DFT results

## beta-tin
LDA results
Coulomb parameter μ: 0.22
Coulomb pseudopotential μ* for a phonon energy of 25 meV: 0.09
μ_s (repulsion due to spin fluctuations): 0.05